DFT results

According to r²SCAN, a Ga atom (with a share of the trapped electrons; neighbours O at 1.86, 1.88 and 1.92 Å; nearest metal Ga at 2.59 Å; 1.59 Å from the defect) at an O vacancy (charge 0; the missing O was bonded to 3 Ga; nearest metals Ga at 1.4 Å, Ga at 1.6 Å, Ga at 2.8 Å, Ga at 3.2 Å and Ga at 3.4 Å) in amorphous In-Ga-O with In:Ga = 1:5 (remark: such values missed their lab check; a learned potential made the glass; the sign means little, as η is near 1) has a ⁷¹Ga quadrupole coupling C_Q (eQV_zz/h) of 10.8 MHz and a quadrupolar asymmetry parameter ηQ of 0.79.

At the HSE06 on r2SCAN geometries level, a Ga atom (bonded to 4 O; 2.68 Å from the defect) at an O vacancy holding one H (charge +1; as H on metal; the missing O was bonded to 3 In and 1 Ga; nearest metals In at 2.3 Å, In at 2.4 Å, Ga at 2.4 Å, In at 2.5 Å and Ga at 2.8 Å) in amorphous oxide with a metal composition of In:Ga:Zn = 2:3:1 (remark: such values missed their lab check; a learned potential made the glass) shows a ⁷¹Ga quadrupole coupling C_Q (eQV_zz/h) of -17.5 MHz.

At the r²SCAN level, a Ga atom (bonded to 4 O; 3.31 Å from the defect) at interstitial H (charge -1; as H on metal; nearest metals Ga at 1.7 Å, Zn at 1.7 Å, Ga at 3.0 Å, Ga at 3.1 Å and Ga at 3.2 Å) in amorphous Ga-Zn-O with Ga:Zn = 5:1 (remark: such values missed their lab check; a learned potential made the glass; usually not the lowest form at this charge; includes a lasting rearrangement of the glass) shows a ⁷¹Ga quadrupole coupling C_Q (eQV_zz/h) of -18.2 MHz and a quadrupolar asymmetry parameter ηQ of 0.64.

At the LAK on r2SCAN geometries level, a Ga atom (bonded to 4 O; 3.90 Å from the defect) at interstitial H (charge +1; as a hydroxyl; nearest metals Ga at 2.5 Å, Ga at 2.6 Å, Ga at 2.6 Å, Ga at 3.1 Å and Ga at 3.2 Å) in amorphous In-Ga-Zn oxide (In:Ga:Zn = 1:4:1) (remark: such values missed their lab check; a learned potential made the glass) shows a ⁷¹Ga quadrupole coupling C_Q (eQV_zz/h) of 16.5 MHz.

At the r²SCAN level, a Ga atom (bonded to 4 O; 3.38 Å from the defect) at an O vacancy holding one H (charge +1; as H on metal; the missing O was bonded to 2 Ga and 1 Zn; nearest metals Ga at 1.5 Å, Ga at 2.1 Å, Zn at 2.3 Å, Ga at 3.3 Å and Ga at 3.4 Å) in amorphous Ga-Zn-O with Ga:Zn = 1:1 (remark: such values missed their lab check; a learned potential made the glass; the sign means little, as η is near 1) shows a ⁷¹Ga quadrupole coupling C_Q (eQV_zz/h) of 11.8 MHz and a quadrupolar asymmetry parameter ηQ of 0.99.

According to LAK on r2SCAN geometries, a Ga atom (bonded to 5 O; 3.07 Å from the defect) at interstitial H (charge +1; as a hydroxyl; nearest metals Zn at 2.2 Å, Zn at 2.6 Å, Ga at 2.7 Å, Ga at 2.8 Å and In at 2.9 Å) in amorphous In-Ga-Zn oxide (In:Ga:Zn = 1:2:1) (remark: such values missed their lab check; a learned potential made the glass) has a ⁷¹Ga quadrupole coupling C_Q (eQV_zz/h) of 17.8 MHz.